Relaxed structures from a DFT study of Rh(cod)Cp adsorbed on Rh(211) precovered with 7.9 O per nm²

They can include metastable forms and reference structures, such as a clean host or a free molecule. Learned potentials proposed many of the starting structures, and made any amorphous part.

A slab (O14Rh120), relaxed in rev-vdW-DF2 with the first 60 atoms held:
134
Lattice="13.4753 0 0 -2.6951 13.2031 0 0 0 30" pbc="T T F"
Rh 6.738 0 6
Rh -0.27 1.32 6
Rh 6.199 2.641 6
Rh -0.808 3.961 6
Rh 5.66 5.281 6
Rh -1.347 6.601 6
Rh 5.121 7.922 6
Rh -1.887 9.242 6
Rh 4.582 10.562 6
Rh -2.426 11.883 6
Rh 2.156 0.44 6.778
Rh 8.624 1.76 6.778
Rh 1.617 3.081 6.778
Rh 8.085 4.401 6.778
Rh 1.078 5.721 6.778
Rh 7.546 7.042 6.778
Rh 0.539 8.362 6.778
Rh 7.007 9.682 6.778
Rh 0 11.002 6.778
Rh 6.468 12.323 6.778
Rh 11.05 0.88 7.556
Rh 4.043 2.2 7.556
Rh 10.511 3.521 7.556
Rh 3.504 4.841 7.556
Rh 9.972 6.161 7.556
Rh 2.965 7.482 7.556
Rh 9.433 8.802 7.556
Rh 2.426 10.122 7.556
Rh 8.894 11.443 7.556
Rh 1.887 12.763 7.556
Rh 0 0 8.334
Rh 6.468 1.32 8.334
Rh -0.539 2.641 8.334
Rh 5.929 3.961 8.334
Rh -1.078 5.281 8.334
Rh 5.39 6.601 8.334
Rh -1.617 7.922 8.334
Rh 4.851 9.242 8.334
Rh -2.156 10.562 8.334
Rh 4.312 11.883 8.334
Rh 8.894 0.44 9.112
Rh 1.887 1.76 9.112
Rh 8.355 3.081 9.112
Rh 1.347 4.401 9.112
Rh 7.816 5.721 9.112
Rh 0.808 7.042 9.112
Rh 7.277 8.362 9.112
Rh 0.27 9.682 9.112
Rh 6.738 11.002 9.112
Rh -0.269 12.323 9.112
Rh 4.312 0.88 9.89
Rh 10.78 2.2 9.89
Rh 3.773 3.521 9.89
Rh 10.241 4.841 9.89
Rh 3.234 6.161 9.89
Rh 9.702 7.482 9.89
Rh 2.695 8.802 9.89
Rh 9.163 10.122 9.89
Rh 2.156 11.443 9.89
Rh 8.624 12.763 9.89
Rh 13.2 1.316 10.62
Rh 12.12 6.6 10.628
Rh 5.102 7.924 10.639
Rh -1.887 9.24 10.629
Rh 6.726 0.013 10.661
Rh 6.202 2.652 10.664
Rh 12.664 3.945 10.656
Rh 5.633 5.293 10.686
Rh 4.571 10.565 10.65
Rh 11.046 11.882 10.651
Rh 2.152 0.427 11.392
Rh 8.611 1.762 11.417
Rh 1.603 3.054 11.429
Rh 8.068 4.4 11.443
Rh 1.065 5.709 11.399
Rh 7.507 7.036 11.425
Rh 0.538 8.36 11.386
Rh 6.997 9.674 11.402
Rh -0.011 10.999 11.431
Rh 6.447 12.332 11.401
Rh 11.002 0.878 12.178
Rh 4.029 2.189 12.226
Rh 10.496 3.514 12.171
Rh 3.483 4.815 12.18
Rh 9.974 6.153 12.156
Rh 2.934 7.467 12.181
Rh 9.443 8.812 12.153
Rh 2.425 10.128 12.184
Rh 8.875 11.447 12.173
Rh 1.886 12.763 12.209
Rh 6.425 1.344 13.015
Rh 12.875 2.637 13.02
Rh 5.844 3.998 13.019
Rh 12.389 5.279 12.979
Rh 11.845 7.897 13.006
Rh 4.824 9.278 12.964
Rh -2.137 10.554 12.99
Rh 4.249 11.884 13.006
Rh 10.759 13.155 13.029
Rh 5.321 6.675 13.068
Rh 1.26 4.367 13.706
Rh 0.719 7.01 13.66
Rh 0.175 9.621 13.724
Rh 1.892 1.714 13.805
Rh 6.814 11.027 13.83
Rh -0.289 12.235 13.771
Rh 7.831 5.817 13.856
Rh 7.386 8.389 13.888
Rh 8.889 0.482 14.089
Rh 8.336 3.176 14.102
O 0.009 1.375 14.441
Rh 9.767 7.5 14.408
Rh 9.268 10.198 14.429
Rh 10.359 4.915 14.464
Rh 8.683 12.693 14.497
Rh 10.841 2.266 14.558
Rh 3.672 3.515 14.605
Rh 2.829 8.606 14.588
O 5.916 9.451 14.612
Rh 2.172 11.266 14.621
O 5.308 12.027 14.643
Rh 4.436 0.813 14.748
O 7.36 1.562 14.71
O 6.824 4.338 14.669
Rh 3.039 6.044 14.655
O 4.391 7.367 14.823
O 2.545 0.381 15.177
O 8.01 7.17 15.338
O 1.347 9.633 15.323
O 2.161 4.524 15.455
O 10.296 0.635 15.582
O 9.706 3.523 15.601
O 4.702 2.445 15.69
O 2.673 12.664 15.699
